amorphous In-Ga-Zn oxide (In:Ga:Zn = 3:2:1), In atom (neighbours O at 2.07, 2.13, 2.18, 2.21, 2.26 and 2.31 Å; nearest metal In at 2.96 Å; 2.97 Å from the defect) at interstitial H (charge +1; as a hydroxyl; nearest metals In at 2.6 Å, In at 2.7 Å, In at 2.7 Å, Ga at 2.8 Å and In at 3.0 Å)
functional: r2SCAN ΔSCF
remark: not checked against measurements; a learned potential made the glass; without the cell's charged background, about 0.2 eV higher per unit of positive charge
core-level In 3d binding-energy shift (relative to its element's mean in the defect-free film): 0.05 eV

non-crystalline In-Ga oxide of metal composition In:Ga = 1:2, In atom (neighbours O at 2.04, 2.15, 2.17, 2.31 and 2.34 Å; nearest metal Ga at 3.39 Å; 1.57 Å from the defect) at an O vacancy (charge +2; the missing O was bonded to 2 In and 1 Ga; nearest metals In at 1.6 Å, Ga at 2.6 Å, In at 2.6 Å, Ga at 3.1 Å and Ga at 3.6 Å)
functional: HSE06 ΔSCF on r2SCAN geometries
remark: not checked against measurements; a learned potential made the glass; includes a lasting rearrangement of the glass; without the cell's charged background, about 0.2 eV higher per unit of positive charge
core-level In 3d binding-energy shift (relative to its element's mean in the defect-free film): 0.64 eV

non-crystalline In-Zn oxide of metal composition In:Zn = 1:2, In atom (with a share of the trapped electrons; neighbours O at 2.14, 2.15, 2.19 and 2.43 Å; nearest metal Zn at 2.61 Å; 1.64 Å from the defect) at an O vacancy (charge 0; the missing O was bonded to 1 In and 3 Zn; nearest metals Zn at 1.6 Å, In at 1.6 Å, Zn at 2.2 Å, Zn at 2.8 Å and In at 3.3 Å)
functional: LAK ΔSCF on r2SCAN geometries
remark: not checked against measurements; a learned potential made the glass; it may ionize in a larger cell
core-level In 3d binding-energy shift (relative to its element's mean in the defect-free film): -0.44 eV

a-In–Ga–Zn–O with cation ratio In:Ga:Zn = 2:1:3, In atom (with a share of the trapped electrons; neighbours O at 2.20, 2.28 and 2.45 Å; H at 2.43 Å; nearest metal Zn at 3.08 Å; 1.79 Å from the defect) at an O vacancy holding one H (charge -1; as H on metal; the missing O was bonded to 2 In, 1 Ga and 1 Zn; nearest metals In at 1.8 Å, In at 2.2 Å, Ga at 2.4 Å, Zn at 2.8 Å and Zn at 3.4 Å)
functional: r2SCAN ΔSCF
remark: not checked against measurements; a learned potential made the glass; it may ionize in a larger cell; metals trap two of the electrons, and in HSE06 such forms are almost never as stable as charge +1; includes a lasting rearrangement of the glass; without the cell's charged background, about 0.2 eV higher per unit of positive charge
core-level In 3d binding-energy shift (relative to its element's mean in the defect-free film): -0.47 eV